DFT results

Compound & Case & Method & Remark & Result \\
\hline
lutetium-doped wurtzite AlN (33.3% of cation sites) & stress-free, one quasi-random Al32Lu16N48 cell & r2SCAN+rVV10 & - & open-circuit longitudinal sound velocity along the c axis 6.63 km/s \\
tricarbonyl(2,3-dimethylbutadiene)ruthenium adsorbed on α-cristobalite SiO2(101) with 2.4 OSiMe3 and 2.4 OH per nm² & coverage 0.61 per nm², intact & RPBE-D3//r2SCAN+rVV10 & not checked against measurements; distant slab atoms move, so it may depend on the cell's size; one of several forms of this termination & adsorption energy, defined as E(adsorbate/surface) − E(surface) − E(free adsorbate) -0.62 eV \\